r2SCAN gives a (001)-oriented surface of orthorhombic perovskite scandium chromite (film thickness 10.0 Å) (remark: not the ground state) an electron affinity of 3.19 eV.
MS-B86bl gives a (010)-oriented surface of ordered Si₀.₅Ge₀.₅ (space group P2₁/m) (7.8 Å film with H-terminated surfaces) an electron affinity of 3.13 eV.
r2SCAN gives a (110)-oriented surface of Sn₃Sr₂O₈ (space group C2/m) (film thickness 16.7 Å) an electron affinity of 3.11 eV.
LDA predicts that a two-dimensional structure of ordered PtSe₁.₈Te₀.₂ (space group Cm) (1-layer slab) (remark: doubtful) has an electron affinity of 4.59 eV.
HSE06 predicts that a two-dimensional structure of SrGe₂As₂ has an electron affinity of 3.42 eV.
r2SCAN predicts that a neutral vacant tellurium site (Vac_Te) (site 5 of 6) in a sheet of Bi₅SbSe₃Te₆ (30-site supercell) (remark: doubtful) has an electron affinity of 4.47 eV.
LDA gives a two-dimensional structure of scandium iodide (space group R-3) (number of layers: 3) an electron affinity of 4.39 eV.
r2SCAN predicts that a (100)-oriented surface of HgTlCl₃ (space group Pnma) (film thickness 9.1 Å) has an electron affinity of 3.79 eV.
HSE06@PBE gives a (001)-oriented surface of scheelite-type sodium perrhenate (film thickness 5.8 Å) an electron affinity of 3.80 eV.
HSE06 predicts that a (11-20)-oriented surface of ZnHg₄Se₂Te₃ (space group R3m) (film thickness 6.6 Å) has an electron affinity of 3.99 eV.
HSE06 predicts that a (100)-oriented surface of Zn₂BeSSe₂ (space group Imm2) (film thickness 7.6 Å) has an electron affinity of 2.97 eV.
r2SCAN+rVV10 predicts that a (10-10)-oriented surface of CoV₂BaO₈ (space group P-3) (film thickness 13.4 Å) (remark: doubtful) has an electron affinity of 6.66 eV.